Calculated properties

Calculations on an isolated pair of neutral O and V atoms (lowest electronic state found, head-on collision, by centre-of-mass energy) with scalar-relativistic r2SCAN (remark: not checked against measurements) yield a minimum internuclear distance at a collision energy of 300 eV of 0.554 angstrom, a minimum internuclear distance at a collision energy of 1000 eV of 0.3652 angstrom and a minimum internuclear distance at a collision energy of 3000 eV of 0.2258 angstrom.

Calculations on an isolated neutral Zn–Ba atom pair (head-on impact, CM-frame energies, lowest electronic state obtained) with scalar-relativistic Hartree-Fock (remark: not checked against measurements) yield a minimum internuclear distance at a collision energy of 1 eV of 2.804 angstrom, a minimum internuclear distance at a collision energy of 3 eV of 2.342 angstrom, a minimum internuclear distance at a collision energy of 10 eV of 1.841 angstrom, a minimum internuclear distance at a collision energy of 30 eV of 1.474 angstrom, a minimum internuclear distance at a collision energy of 100 eV of 1.140 angstrom and a minimum internuclear distance at a collision energy of 300 eV of 0.891 angstrom.

Calculations on an isolated neutral K–Ge atom pair (head-on impact, CM-frame energies, lowest electronic state obtained) with scalar-relativistic LDA (remark: not checked against measurements) yield a minimum internuclear distance at a collision energy of 1000 eV of 0.522 angstrom and a minimum internuclear distance at a collision energy of 3000 eV of 0.3507 angstrom.

With scalar-relativistic CCSD(T), we obtain for an isolated neutral Ni–Ge atom pair (head-on impact, CM-frame energies, lowest electronic state obtained) (remark: not checked against measurements) a minimum internuclear distance at a collision energy of 1 eV of 1.628 angstrom, a minimum internuclear distance at a collision energy of 3 eV of 1.557 angstrom, a minimum internuclear distance at a collision energy of 10 eV of 1.411 angstrom, a minimum internuclear distance at a collision energy of 30 eV of 1.223 angstrom and a minimum internuclear distance at a collision energy of 300 eV of 0.779 angstrom.

Calculations on an isolated pair of neutral Ru and Lu atoms (lowest electronic state found, head-on collision, by centre-of-mass energy) with scalar-relativistic PBE0 (remark: not checked against measurements) yield a minimum internuclear distance at a collision energy of 1 eV of 1.716 angstrom, a minimum internuclear distance at a collision energy of 3 eV of 1.652 angstrom, a minimum internuclear distance at a collision energy of 10 eV of 1.525 angstrom, a minimum internuclear distance at a collision energy of 30 eV of 1.359 angstrom, a minimum internuclear distance at a collision energy of 100 eV of 1.138 angstrom and a minimum internuclear distance at a collision energy of 300 eV of 0.928 angstrom.

With scalar-relativistic LDA, we obtain for an isolated neutral Li–K atom pair (head-on impact, CM-frame energies, lowest electronic state obtained) (remark: not checked against measurements) a minimum internuclear distance at a collision energy of 1 eV of 1.943 angstrom, a minimum internuclear distance at a collision energy of 3 eV of 1.591 angstrom, a minimum internuclear distance at a collision energy of 10 eV of 1.240 angstrom, a minimum internuclear distance at a collision energy of 30 eV of 0.954 angstrom, a minimum internuclear distance at a collision energy of 100 eV of 0.634 angstrom and a minimum internuclear distance at a collision energy of 300 eV of 0.4164 angstrom.

With scalar-relativistic r2SCAN, we obtain for an isolated neutral Na–Ta atom pair (head-on impact, CM-frame energies, lowest electronic state obtained) (remark: not checked against measurements) a minimum internuclear distance at a collision energy of 300 eV of 0.736 angstrom, a minimum internuclear distance at a collision energy of 1000 eV of 0.524 angstrom and a minimum internuclear distance at a collision energy of 3000 eV of 0.3603 angstrom.

Calculations on an isolated neutral Ne–Au atom pair (head-on impact, CM-frame energies, lowest electronic state obtained) with scalar-relativistic PBE0 (remark: not checked against measurements) yield a minimum internuclear distance at a collision energy of 1000 eV of 0.529 angstrom and a minimum internuclear distance at a collision energy of 3000 eV of 0.3612 angstrom.

With scalar-relativistic PBE0, we obtain for an isolated neutral Ru–In atom pair (head-on impact, CM-frame energies, lowest electronic state obtained) (remark: not checked against measurements) a minimum internuclear distance at a collision energy of 1 eV of 2.019 angstrom, a minimum internuclear distance at a collision energy of 3 eV of 1.910 angstrom, a minimum internuclear distance at a collision energy of 10 eV of 1.717 angstrom, a minimum internuclear distance at a collision energy of 30 eV of 1.483 angstrom, a minimum internuclear distance at a collision energy of 100 eV of 1.200 angstrom and a minimum internuclear distance at a collision energy of 300 eV of 0.942 angstrom.

Calculations on an isolated pair of neutral Ti and In atoms (lowest electronic state found, head-on collision, by centre-of-mass energy) with scalar-relativistic LDA (remark: not checked against measurements) yield a minimum internuclear distance at a collision energy of 1000 eV of 0.603 angstrom and a minimum internuclear distance at a collision energy of 3000 eV of 0.4171 angstrom.

Calculations on an isolated pair of neutral Li and Sb atoms (lowest electronic state found, head-on collision, by centre-of-mass energy) with scalar-relativistic MP2 (remark: not checked against measurements) yield a minimum internuclear distance at a collision energy of 1000 eV of 0.3345 angstrom and a minimum internuclear distance at a collision energy of 3000 eV of 0.202 angstrom.

With scalar-relativistic ωB97M-V, we obtain for an isolated neutral S–Re atom pair (head-on impact, CM-frame energies, lowest electronic state obtained) (remark: not checked against measurements; lacks spin-orbit coupling, which matters here) a minimum internuclear distance at a collision energy of 1 eV of 1.669 angstrom, a minimum internuclear distance at a collision energy of 3 eV of 1.613 angstrom, a minimum internuclear distance at a collision energy of 10 eV of 1.481 angstrom, a minimum internuclear distance at a collision energy of 30 eV of 1.298 angstrom and a minimum internuclear distance at a collision energy of 100 eV of 1.049 angstrom.